Crystal & Space group & Theory & Remark & Formation energy from the elements [eV atom⁻¹] \\
\hline
BaCsI3 & Pnma & DFT-PBEsol & doubtful: a label or description may not fit the structure that was computed & -1.9 \\